{"formula": "YCu6Ga6", "sg": "C2/m", "case": "neutral gallium vacancy (site 2 of 3), supercell size: 26 atoms", "xc": "vdW-DF-cx", "density of states N(E) averaged over approximately EF ± 0.4 eV [states/eV per atom]": 0.333}
{"formula": "FeAl", "sg": "Imma", "case": "neutral iron-on-aluminum antisite defect, supercell size: 36 atoms", "xc": "r2SCAN meta-GGA", "density of states N(E) averaged over approximately EF ± 0.4 eV [states/eV per atom]": 0.599, "spin polarization near the Fermi level [%]": -49.65, "total spin magnetic moment of the cell [μB]": 41.06, "highest spin moment of any atom [μB]": 2.695}
{"formula": "Ca3Pt4Si2", "sg": "C2/m", "xc": "SCAN+rVV10", "density of states N(E) averaged over approximately EF ± 0.4 eV [states/eV per atom]": 0.456}
{"formula": "Cs2La2Bi2S", "sg": "I4/mmm", "xc": "r2SCAN meta-GGA", "density of states N(E) averaged over approximately EF ± 0.4 eV [states/eV per atom]": 0.395}
{"formula": "HfCoAl", "sg": "P31m", "case": "Zn substituting for Co (9-fold site), 1 in 9", "xc": "DFT (PBEsol)", "density of states N(E) averaged over approximately EF ± 0.4 eV [states/eV per atom]": 0.642}
{"formula": "Ba5V5O14", "sg": "P-3m1", "case": "hafnium dopant on a vanadium site (site 2 of 3), 1/5 substitution", "xc": "DFT (PBEsol)", "density of states N(E) averaged over approximately EF ± 0.4 eV [states/eV per atom]": 0.346, "spin polarization near the Fermi level [%]": 73.24, "total spin magnetic moment of the cell [μB]": 4, "highest spin moment of any atom [μB]": 1.153}
{"formula": "LiPtSn", "sg": "F-43m", "xc": "r2SCAN-L", "density of states N(E) averaged over approximately EF ± 0.4 eV [states/eV per atom]": 0.463}
{"formula": "A15 Mo3Al", "sg": "Pm-3n", "case": "chromium dopant on an aluminum site, 1/8 substitution", "xc": "r2SCAN meta-GGA", "density of states N(E) averaged over approximately EF ± 0.4 eV [states/eV per atom]": 0.509, "spin polarization near the Fermi level [%]": 14.35, "total spin magnetic moment of the cell [μB]": 2.474, "highest spin moment of any atom [μB]": 2.485}
{"formula": "Ta3V4Sn", "sg": "P4/mmm", "case": "neutral Ta vacancy (site 3 of 3), 32-atom cell", "xc": "r2SCAN meta-GGA", "density of states N(E) averaged over approximately EF ± 0.4 eV [states/eV per atom]": 1.120}
{"formula": "Ag8Si", "sg": "C2/m", "xc": "HSE06 hybrid DFT", "remark": "doubtful", "density of states N(E) averaged over approximately EF ± 0.4 eV [states/eV per atom]": 0.224}
{"formula": "Si5C", "sg": "P-3m1", "case": "neutral Si vacancy (site 2 of 5), 36-atom cell", "xc": "r2SCAN-L", "density of states N(E) averaged over approximately EF ± 0.4 eV [states/eV per atom]": 0.157}
{"formula": "Ti2Hf2MoC5", "sg": "R-3m", "case": "neutral B interstitial, 40-atom cell", "xc": "r2SCAN+SOC", "density of states N(E) averaged over approximately EF ± 0.4 eV [states/eV per atom]": 0.260}
{"formula": "AlGe13C2", "sg": "P1", "case": "far configuration", "xc": "r2SCAN meta-GGA", "density of states N(E) averaged over approximately EF ± 0.4 eV [states/eV per atom]": 0.139, "pair interaction energy E_int (negative values indicate attraction) [eV]": 0.041}
{"formula": "Ti2PtAl3", "sg": "Imma", "case": "neutral titanium vacancy (next to 10 Al and 2 Ti), supercell size: 24 atoms", "xc": "r2SCAN-L", "density of states N(E) averaged over approximately EF ± 0.4 eV [states/eV per atom]": 0.643}
{"formula": "NiAg2Cu5", "sg": "Pmmm", "case": "lithium dopant on a copper site (next to 2 Ag and 10 Cu), 1/20 substitution", "xc": "DFT-LDA", "density of states N(E) averaged over approximately EF ± 0.4 eV [states/eV per atom]": 0.454}
{"formula": "Zr3Ta4C7", "sg": "P-1", "case": "neutral zirconium vacancy (site 2 of 2), supercell size: 42 atoms", "xc": "SG4", "density of states N(E) averaged over approximately EF ± 0.4 eV [states/eV per atom]": 0.283}